{"compound": "CaLa2Pt2PdSn3(010) surface", "space_group": "Amm2", "system": "13.1 Å thick", "method": "PBEsol", "surface energy [J m-2]": 1.2}
{"compound": "potassium hexafluoronickelate(110) surface", "space_group": "Fm-3m", "system": "11.4 Å thick", "method": "r²SCAN+rVV10", "surface energy [J m-2]": 0.3}
{"compound": "LaZrNi2Ge2", "space_group": "P-3m1", "method": "PBEsol", "remark": "without LO-TO splitting", "highest optical phonon frequency at Γ [cm-1]": 245}
{"compound": "Sr-Ca-Mg compound SrCa2Mg9", "space_group": "R-3m", "method": "WC", "density of electronic states g(E) within roughly 0.4 eV on either side of the Fermi level [states/eV per atom]": 0.615}
{"compound": "Sn7Ge4Si", "space_group": "P3m1", "system": "neutral tin vacancy (site 7 of 7), 36-atom supercell, referenced to the pure elements", "method": "optB88-vdW", "defect formation energy [eV]": 2.0}
{"compound": "Mg-Au-Bi compound Mg6AuBi2", "space_group": "P-62m", "system": "neutral magnesium vacancy (10-fold site), 27-atom supercell, referenced to the pure elements", "method": "PET-OMAD-S (machine-learned potential)", "defect formation energy [eV]": 1.2}
{"compound": "monoclinic silver(I) carbonate", "system": "iridium dopant on a silver site, on 1 of 12 sublattice sites", "method": "PBEsol", "substitution energy [eV]": 2.5}
{"compound": "Cs2PdH4", "space_group": "P42/mnm", "system": "neutral Pd vacancy, 28-atom cell, from the pure elements", "method": "HSE06", "defect formation energy [eV]": 2.5}
{"compound": "EuZnIn", "space_group": "Imm2", "method": "PBEsol", "density of electronic states g(E) within roughly 0.4 eV on either side of the Fermi level [states/eV per atom]": 2.440, "spin polarization P close to the Fermi level [%]": 80.24, "maximum local spin moment [μ_B]": 6.812, "mixing enthalpy with respect to Imma EuIn2 and Imma EuZn2 [meV/atom]": -16.52}
{"compound": "Ca2Zn3Al", "space_group": "Cm", "system": "(010) surface, 8.9 Å film", "method": "r2SCAN", "surface energy [J m-2]": 1.0}
{"compound": "iron nickel phosphide (FeNi3P2)", "space_group": "C2/c", "system": "(110) surface, 13.5 Å thick", "method": "HSE06", "remark": "doubtful: it includes the strain energy of another functional's geometry", "surface energy [J m-2]": 1.4}
{"compound": "PtTa2Te2Se4", "space_group": "C2/m", "method": "r²SCAN+rVV10", "E_f [eV atom⁻¹]": -0.7}
{"compound": "Sc-Hf-Ir compound Sc2HfIr3", "space_group": "P4/mmm", "method": "PBEsol", "lowest Γ-point phonon frequency excluding acoustic modes (imaginary reported as negative) [cm-1]": 70.65}
{"compound": "tantalum osmium antimonide (TaOsSb)", "space_group": "F-43m", "system": "(110) surface, 8.7 Å thick", "method": "HSEsol", "E_vac − E_CBM [eV]": 4.2}
{"compound": "aluminum indium gallium oxide (AlIn5Ga6O18)", "space_group": "P1", "method": "HSEsol", "calculated band gap [eV]": 3.5}
{"compound": "ZrNi6Al", "space_group": "P4/mmm", "system": "Zn substituting for Ni (next to 4 Al and 8 Ni), 1 in 24", "method": "N12", "density of electronic states g(E) within roughly 0.4 eV on either side of the Fermi level [states/eV per atom]": 0.384}